| formula | symmetry | case | theory | result |
|---|---|---|---|---|
| NbMo2Se2Te4 | P3m1 | I substituting for Te (site 3 of 4), 1 in 16 | r²SCAN+rVV10 | cell length a 3.516 Å; unit cell dimension c 21.03 Å; ⟨d$_{NN}$⟩ (dopant site, 3-fold coordination) 2.761 Å; relative variation of the volume per atom -0.616 % |
| Sr$_2$Pd$_4$PSb$_3$ | P$\bar{4}$m2 | Te$_{P}$, 1 in every 4 substituted | r2SCAN meta-GGA | cell length a 4.649 Å; unit cell dimension c 10.47 Å; ⟨d$_{NN}$⟩ (dopant site, 4-fold coordination) 2.823 Å; relative variation of the volume per atom 1.655 % |
| BiI | P$\bar{1}$ | - | r²SCAN+D3(BJ) | cell length a 4.377 Å; b lattice parameter 7.666 Å; unit cell dimension c 20.28 Å |
| Y$_3$Co$_2$Sn$_3$ | P$\bar{1}$ | - | r2SCAN meta-GGA | cell length a 4.351 Å; b lattice parameter 5.043 Å; unit cell dimension c 8.523 Å |
| Ir$_3$Ni$_5$Si$_8$ | Cm | - | r2SCAN meta-GGA | cell length a 11.71 Å; b lattice parameter 6.710 Å; unit cell dimension c 5.248 Å |
| Li$_6$Nb$_2$PO$_6$ | P1 | well-separated dopants | r2SCAN meta-GGA | cell length a 7.138 Å; b lattice parameter 6.629 Å; unit cell dimension c 8.477 Å; shortest P–P distance 4.413 Å |
| Hf$_2$GeSiO$_8$ | C2 | La$_{Hf}$ (site 1 of 2), 1 in every 4 substituted | r2SCAN meta-GGA | cell length a 6.881 Å; b lattice parameter 10.80 Å; unit cell dimension c 4.874 Å; ⟨d$_{NN}$⟩ (dopant site, 8-fold coordination) 2.423 Å; relative variation of the volume per atom 6.495 % |
| Ca$_2$PtPdSn$_4$ | Amm2 | - | r2SCAN meta-GGA | cell length a 7.467 Å; b lattice parameter 4.424 Å; unit cell dimension c 11.22 Å |
| gamma′-TaCo$_3$ | - | Re$_{Ta}$, 1 in every 8 substituted | r2SCAN meta-GGA | cell length a 3.594 Å; ⟨d$_{NN}$⟩ (dopant site, 12-fold coordination) 2.496 Å; relative variation of the volume per atom -0.720 % |
| SrPdSb | - | (11-20) film, about 9 Å thick (on the ordered crystal's own axes) | DFT (PBEsol) | cell length a 4.416 Å; b lattice parameter 7.847 Å; mean nearest-neighbour (NN) spacing 2.786 Å; thickness between the outermost atoms 7.254 Å |
| ordered InAs$_{0.625}$Sb$_{0.375}$ | Pm | Ga$_{In}$ (site 8 of 8), 1 in every 16 substituted | r2SCAN meta-GGA | cell length a 6.239 Å; b lattice parameter 4.418 Å; unit cell dimension c 17.71 Å; ⟨d$_{NN}$⟩ (dopant site, 4-fold coordination) 2.559 Å; relative variation of the volume per atom -1.300 % |
| L12 TaRh$_3$ | Pm$\bar{3}$m | Cu$_{Ta}$, 1 in every 8 substituted | r2SCAN meta-GGA | cell length a 3.854 Å; ⟨d$_{NN}$⟩ (dopant site, 12-fold coordination) 2.720 Å; relative variation of the volume per atom -0.775 % |
| SnCa$_2$O$_4$ | No. 55 | Re substitutional on Sn, 1 out of 4 | r2SCAN meta-GGA | cell length a 5.729 Å; b lattice parameter 9.687 Å; unit cell dimension c 3.260 Å; ⟨d$_{NN}$⟩ (dopant site, 6-fold coordination) 2.067 Å; relative variation of the volume per atom -0.722 % |
| D019 MoIr$_3$ | - | Cr$_{Ir}$, 1 in every 18 substituted | r2SCAN meta-GGA | cell length a 5.487 Å; unit cell dimension c 4.377 Å; ⟨d$_{NN}$⟩ (dopant site, 12-fold coordination) 2.693 Å; relative variation of the volume per atom -0.693 % |
| AlB2-type YB$_2$ | - | Ir$_{Y}$, 1 in every 8 substituted | r2SCAN meta-GGA | cell length a 3.233 Å; unit cell dimension c 3.813 Å; ⟨d$_{NN}$⟩ (dopant site, 12-fold coordination) 2.624 Å; relative variation of the volume per atom -5.290 % |
| Co$_3$Ag$_2$ | P3m1 | Pd$_{Ag}$ (site 3 of 4), with 8.33% palladium | DFT (PBEsol) | cell length a 2.640 Å; unit cell dimension c 21.49 Å; ⟨d$_{NN}$⟩ (dopant site, 12-fold coordination) 2.716 Å; relative variation of the volume per atom -0.598 % |